Simulation summary

1. dissociation of adsorbed CH3CH(CH3)NCHCH into CH3C(CH3)NCHCH* and H* on Si-terminated NiSi2(111): harmonic transition-state theory on RPBE//rev-vdW-DF2 log₁₀ of the forward rate constant k_f (s⁻¹) at 200 °C -2.4, log₁₀ of the forward rate constant k_f (s⁻¹) at 300 °C 0.2, log₁₀ of the forward rate constant k_f (s⁻¹) at 400 °C 2.1, log₁₀(k_−1/s⁻¹), reverse step, per site with θ = 1 for each reacting adsorbate, T = 300 °C 11.0
2. a-InGaZnO4 at a low density of 5.24 g/cm³, O atom (bonded to 1 In and 3 Zn; 3.64 Å from the defect) at interstitial H (charge -1; as H on metal; nearest metals Zn at 1.6 Å, Zn at 1.8 Å, Zn at 3.3 Å, Ga at 3.4 Å and Ga at 3.7 Å): LAK on r2SCAN geometries (remark: such values missed their lab check; a learned potential made the glass; usually not the lowest form at this charge) NQCC C_Q for ¹⁷O 2.35 MHz
3. Si-O bond breaking by HCl in the water-solvated Si(CH3)(OH)2-OSiH3 cluster model of a low-permittivity organosilicate, 1 M pre-complexed etchant, +3 explicit H2O, associative route: ωB97M-V/SMD//B3LYP-D4 (remark: this method missed its lab check) maximum Gibbs energy rise from the reactants or any minimum to a later transition state at 25 °C 83.5 kJ mol⁻¹, log10 of the Eyring rate constant per bond (s⁻¹) at 25 °C and 1 M preassociated etchant -1.8
4. O dangling bond (backed by one Si) near the interface of SiO2 on Si(110), a-SiO2 side of interface 1, d = 5.8 Å: HSE (remark: one site in one model; shallow levels aren't counted) thermodynamically stable charge state across the entire band gap of Si -1 e
5. intermediate complex in the ligand exchange TaBr5 + Al(CH3)2Cl → TaBr4Cl + Al(CH3)2Br in the gas phase, singlet, both breaking and forming bonds present: r2SCAN-D4//ωB97X-D3(BJ) (remark: not checked against measurements) H − H(separated reactants) at 298 K -86.8 kJ mol⁻¹
6. fcc Ir(111) / δ-Ni2Si(010) junction, stack order bottom → top, 11:2 coincidence-lattice match, strained by at most 2%, twist angle 1° between consecutive crystals' close-packed rows: GGA-PBEsol (remark: the same calculation in r2SCAN missed its lab check; an idealized interface) adhesion work of Ni2Si atop Ir 4.49 J m-2
7. Si substituting for Co at the coincidence interface of Si-terminated CoSi2(111) with Ti(0001), substituting on the most compressed Co site, one antisite atom per 0.86 nm², matched at 7:12 surface cells, rotated by 10.9°, Ti strained by -2.2% and -2.2%: r²SCAN (remark: not checked against measurements; an idealized interface, with no sites tried inside the Ti; the partner has distorted; the host has moments that may be an artifact; the interface was relaxed in a higher electronic state) bulk-to-segregation-site energy difference for the solute, substitutional in bulk CoSi2 as reference (negative = exothermic segregation) 0.35 eV
8. amorphous indium-gallium oxide (1:1 In:Ga), O atom (of a hydroxyl; neighbours Ga at 1.87 Å (which has 4 O), Ga at 2.22 Å (4 O), In at 2.36 Å (6 O); H at 0.987 Å; 0.99 Å from the defect) at interstitial H (charge -1; as a hydroxyl; nearest metals Ga at 2.4 Å, Ga at 2.5 Å, In at 2.7 Å, In at 2.7 Å and Ga at 2.7 Å): r²SCAN (remark: not checked against measurements; a learned potential made the glass; metals trap two of the electrons, and in HSE06 such forms are almost never as stable as charge +1; includes a lasting rearrangement of the glass; without the cell's charged background, about 0.2 eV higher per unit of positive charge; with the core hole its sign may differ) initial-state chemical shift of the O 1s binding energy from its mean in the defect-free film 1.07 eV, change in the atom's initial-state O 1s binding energy on introducing the defect 0.53 eV
9. wurtzite GaN (P63mc, #186), Na atom occupying a Ga lattice site, charge -1, spin 1/2, about Cs symmetry, nucleus: N with 3 Ga at 1.94 to 1.95 Å and 1 Na at 2.26 Å, with the most spin: DD-PBE0 on HSE06 geometries ¹⁴N isotropic hyperfine coupling constant 24.3 MHz, dipolar hyperfine coupling T of ¹⁴N (A∥ = A_iso + 2T) 35.5 MHz, ¹⁴N nuclear quadrupole coupling constant 3.79 MHz, atomic spin population (Voronoi partitioning) 0.750 electrons
10. F at an interstitial site in amorphous Ga-Zn oxide (Ga:Zn = 1:1 at. ratio), fluoride site at q = -1, bond lengths F–Ga 1.89 Å and F–Zn 2.07 Å, E_F at the CBM, referenced to ½F2: DD-PBE0 (remark: a learned potential made the glass; not checked against measurements; one site in one model) formation energy in charge state -1 -4.02 eV
11. amorphous In-Zn oxide (In:Zn = 1:1), O atom (bonded to 2 In and 2 Zn at 1.92 to 2.49 Å), defect-free, quenched sample 3: r2SCAN with semicore states (remark: such values missed their lab check; a learned potential made the glass) NQCC C_Q for ¹⁷O 1.51 MHz
12. gas-phase reaction CoCp(CO)2 + Si(NH2)4 → Co(NHSi(NH2)3)(CO)2 + CpH, second reactant: a molecular model of an amino group; surface modeled: silicon nitride: r2SCAN-D4//ωB97X-D3(BJ) (remark: not checked against measurements; the saddle lies below the separated products; another of the model's groups binds in the highest saddle, which may lie too low) singlet TS enthalpy relative to isolated reactants (T = 298 K) 120.5 kJ mol⁻¹
13. reaction dmap* → CH3N(CH2)CH2CH(CH3)O* + H* on Ni(111), dmap: 1-dimethylamino-2-propoxide: harmonic transition-state theory on optB88-vdW//rev-vdW-DF2 (remark: the same calculation in rev-vdW-DF2 missed its lab check on barriers) log₁₀ of the forward rate constant k_f (s⁻¹) at 200 °C 3.9, log₁₀ of the forward rate constant k_f (s⁻¹) at 300 °C 5.5, log₁₀ of the forward rate constant k_f (s⁻¹) at 400 °C 6.6, log₁₀(k_−1/s⁻¹), reverse step, per site with θ = 1 for each reacting adsorbate, T = 300 °C 5.6
14. dissociation of adsorbed MoOCl4 into adsorbed MoCl4 and O on NH-precovered Mo(110) (5.3 NH per nm²), periodic surface cell of 1.12 square nanometres: rev-vdW-DF2 (remark: this method missed its lab check on clean surfaces' barriers; the layer rearranges into a higher form than its reference, and a lower one may exist) transition-state energy referenced to the vapor-phase reactant -5.61 eV, change in apparent activation energy relative to the clean surface, both measured from the gas phase 0.31 eV
15. metal-ferroelectric-metal stack of (111)-oriented Pca2_1 ZrO2 and Mo(111) electrodes at zero bias, t = 6 cation planes, Mo (bcc) strained to film, abrupt, single-domain, P relative to Fm-3m fluorite: r2SCAN+rVV10 (remark: not checked against measurements) avg. out-of-plane polar cation–anion offset (bulk) 0.17 Å
16. Si(OEt)4 adsorbed on fluorinated monoclinic ZrO2(-111), with 18.0 F per nm², molecular adsorbate, areal density 0.75 nm⁻²: r2SCAN+rVV10 (remark: the surface is metastable, as it has a lower form; a bond of the surface opens) surface preparation energy (distortion to the adsorption geometry) 1.98 eV, adsorbate distortion energy 0.52 eV, interaction energy (E_int) of the distorted fragments, adsorbate and surface -4.12 eV, nonlocal dispersion component of E_ads -0.34 eV